Calculations on a W dopant on a Hf site in ordered Hf0.5Zr0.5O2 [Pc] (polar orthorhombic phase, Hf and Zr in alternate (001) planes, charge 0, spin 1, about C1 symmetry, nucleus: Zr with 7 O at 2.04 to 2.26 Å, 3.44 Å from the atom with the most spin) with DD-PBE0 on HSE06 geometries yield a site spin magnetisation (Voronoi-cell integration) of 0.005 electrons.
With PBEsol on HSE06 geometries, we obtain for Ta on Hf's site next to interstitial H in monoclinic HfO2 [P21/c] (charge -1, spin 1/2, about C1 symmetry, nucleus: Hf with 7 O at 2.06 to 2.23 Å, 3.95 Å from the atom with the most spin) a site spin magnetisation (Voronoi-cell integration) of 0.007 electrons.
With r2SCAN on HSE06 geometries, we obtain for a Nb dopant on a Si site in 4H-SiC [P63mc] (4H polytype, charge 0, spin 1/2, on the quasi-cubic site of Si, about C1 symmetry, nucleus: Si with 4 C at 1.86 to 1.89 Å, 3.21 Å from the atom with the most spin) (remark: not fully relaxed) a site spin magnetisation (Voronoi-cell integration) of 0.020 electrons.
Calculations on the Ge–Au complex (Ge_Si–Au_Si) in c-Si (charge +1, spin 1, about Cs symmetry, nucleus: Si with 4 Si at 2.35 to 2.36 Å, 5.94 Å from the atom with the most spin, mean of 4 alike) with r2SCAN on HSE06 geometries (remark: the ground state is unsure) yield a site spin magnetisation (Voronoi-cell integration) of 0.033 electrons.